Simulation summary

Task: estimate the r2SCAN+U result for Cu2Pd3O8 [P-1].
Answer: formation energy per atom -0.6 eV/atom

Q: What does r2SCAN+U give for 2H delafossite CuFeO2?
A: The formation energy per atom is -1.3 eV/atom.
Measurements on CuFeO2 (hexagonal) find a formation enthalpy of -513 kJ/mol (298 K).

Task: estimate the r2SCAN+rVV10 result for Cd1 Hg1 Se2 [P-4m2, no. 115].
Answer: formation energy per atom -0.5 eV/atom

Q: What does r²SCAN give for Al1 Zn1 [P63/mmc, no. 194]?
A: The formation energy per atom is 0.0 eV/atom.